Formula & Space group & System & Theory & Result \\
\hline
tetragonal Y₅PtZn₄(101) surface & #123 & t_film = 3.5 Å & HSE06 & near-Fermi-level density of states (DOS, window half-width ≈ 0.2 eV) 0.911 states/eV per atom \\
MoRu2Al & - & (110) film, about 8 Å thick, with Pt for the outermost Ru & r2SCAN & near-Fermi-level density of states (DOS, window half-width ≈ 0.2 eV) 0.616 states/eV per atom \\
rhombohedral V₃C₂ & #167 & - & PBEsol & near-Fermi-level density of states (DOS, window half-width ≈ 0.2 eV) 0.666 states/eV per atom; polycrystalline shear modulus in the Voigt-Reuss-Hill approximation 137.8 GPa; E_Hill 354.8 GPa; elastic stiffness constant C11 439.9 GPa; elastic stiffness constant C12 209.3 GPa; elastic stiffness constant C13 185.6 GPa \\
Ru5Co & R32 & (10-10) surface, 8.0 Å film & r2SCAN & near-Fermi-level density of states (DOS, window half-width ≈ 0.2 eV) 1.049 states/eV per atom; spin polarization P close to the Fermi level -0.81 %; largest single-site spin moment (m_max) 2.091 μB \\